Computed values

Q: What does r2SCAN+rVV10 give for Rb2Hf3Te7 (P63/m, No. 176)?
A: The net magnetic moment is 0.00 μB/atom.